Simulation summary

* YSc₂AlN₄ [C2/m], neutral Sc vacancy defect, simulation box of 32 atoms: r2SCAN (remark: doubtful: the moment doesn't fit the electron count, so bands are partly filled on this k-mesh) net spin moment of the cell 2.056 μB, largest spin moment on one atom 0.461 μB
* chalcopyrite AgAlS₂ [I4̄2d], Pb incorporated on the Al sublattice, 1 in every 8 substituted: HLE17 net spin moment of the cell 1.01 μB, largest spin moment on one atom 0.143 μB
* InGaZnO₄ [R3m], Pt incorporated on the In sublattice, 1 in every 4 substituted: r²SCAN+rVV10 net spin moment of the cell 0.906 μB, largest spin moment on one atom 0.534 μB
* K₇NbAs₄ [Pmn2₁], neutral K vacancy defect (3-fold site), simulation box of 24 atoms: MS1 net spin moment of the cell 0.999 μB, largest spin moment on one atom 0.148 μB
* ordered Mg₀.₂₅Cd₀.₂₅Zn₀.₅O [Pmm2], neutral Mg vacancy defect, simulation box of 32 atoms: r²SCAN+D3(BJ)-ATM net spin moment of the cell 2 μB, largest spin moment on one atom 0.381 μB
* SnGe₅Si₈ [Cm], neutral Ge vacancy defect (next to 3 Ge and 1 Si), simulation box of 42 atoms: optB88-vdW (remark: doubtful: the moment doesn't fit the electron count, so bands are partly filled on this k-mesh) net spin moment of the cell 0.501 μB, largest spin moment on one atom 0.100 μB
* monoclinic LaNbO₄, Ru incorporated on the Nb sublattice, Ru doping level: 25%: PBEsol net spin moment of the cell 1 μB, largest spin moment on one atom 0.504 μB
* β-Lu₂Si₂O₇, Re incorporated on the Si sublattice, 1 in every 6 substituted: mTASK net spin moment of the cell 1 μB, largest spin moment on one atom 0.912 μB
* Sr₂AsCl [R3̄m], neutral As antisite on the Cl site, simulation box of 28 atoms: r²SCAN+rVV10 (remark: doubtful: the moment doesn't fit the electron count, so bands are partly filled on this k-mesh) net spin moment of the cell 1.773 μB, largest spin moment on one atom 0.496 μB
* SrCuMnSe₃ [Cmcm], neutral Se interstitial, simulation box of 36 atoms: HSEsol net spin moment of the cell 24.01 μB, largest spin moment on one atom 4.429 μB
* MgCd2S2Se [Imm2], Bi substituting for Se, 1 in 5: r²SCAN+D3(BJ)-ATM net spin moment of the cell 1 μB, largest spin moment on one atom 0.289 μB
* CrAl [Fd-3m], Fe substituting for Cr, 1 in 16: PBEsol+SOC (remark: doubtful: the moment doesn't fit the electron count, so bands are partly filled on this k-mesh) net spin moment of the cell 0.719 μB, largest spin moment on one atom 1.977 μB, largest orbital moment on one atom, in size 0.108 μB
* RbCrS₂O₈ [P3̄], P incorporated on the O sublattice (4-fold site), 1 in every 24 substituted: r2SCAN (remark: doubtful: the run may have ended in a false, metastable or unconverged electronic or spin state) net spin moment of the cell 10 μB
* K₃Nb₂BiO₉ [P3̄m1], neutral K vacancy defect (site 2 of 2), simulation box of 30 atoms: PBEsol (remark: doubtful) net spin moment of the cell 0.262 μB, largest spin moment on one atom 0.037 μB
* β-Ge3N4 [P63/m], Zn substituting for Ge, 1 in 18: LDA (remark: doubtful: the moment doesn't fit the electron count, so bands are partly filled on this k-mesh) net spin moment of the cell 1.131 μB, largest spin moment on one atom 0.219 μB
* orthorhombic LaGaO₃ [Pnma], Se incorporated on the Ga sublattice, 1 in every 8 substituted: TASK net spin moment of the cell 1 μB, largest spin moment on one atom 0.470 μB